Simulation summary

DFT (r2SCAN) gives MoCrBiAgO8 (No. 82) (remark: doubtful: it includes the strain energy of another functional's geometry) an energy of mixing from AgBiCr2O8 and AgBiMo2O8 in the I-4 structure of -2.902 meV/atom.